Computed values

Calculations on a (11-20)-oriented surface of In2Ga2PSb3 (R-3m) (4.0 Å slab) with PBEsol yield a vacuum work function of 4.60 eV.
Calculations on a (010)-oriented surface of ordered WGe0.5Si1.5 (P21/m) (9.1 Å slab) with r²SCAN+SOC yield a vacuum work function of 4.37 eV.
Calculations on a (100) slab of Nb2In5 (thickness ≈ 10 Å, Al substituted for the outermost In) with HSE06 yield a vacuum work function of 3.93 eV.
Calculations on a (010)-oriented surface of ScMoB2 (Amm2) (4.9 Å slab) with r2SCAN yield a vacuum work function of 3.58 eV.
With MS-B86bl, we obtain for a (10-10)-oriented surface of Hf2Fe3Sn (P63/mmc) (13.1 Å slab) a vacuum work function of 3.81 eV.
Calculations on a (010)-oriented surface of CaAs2 (P21/m) (9.4 Å slab) with WC yield a vacuum work function of 4.05 eV.
Calculations on a (110)-oriented surface of La3AuZn2 (P4/mmm) (5.3 Å slab) with PBEsol yield a vacuum work function of 2.80 eV.
Calculations on the (100) surface of Y2Ge5 (Pmmn) (3.9 Å film) with r²SCAN+rVV10 yield a vacuum work function of 4.25 eV.
Calculations on a (100)-oriented surface of MnFe3 (I4/mmm) (3.4 Å slab) with r2SCAN yield a vacuum work function of 4.49 eV.
With r2SCAN, we obtain for the (110) surface of Sn4BiTe5 (I4/m) (14.1 Å film) a vacuum work function of 3.78 eV.
With HSE03, we obtain for a (110)-oriented surface of In3Te (P4/mmm) (11.1 Å slab) a vacuum work function of 4.09 eV.
Calculations on a (11-20)-oriented surface of SrIr2CuGa4 (R-3m) (8.5 Å slab) with r2SCAN yield a vacuum work function of 4.05 eV.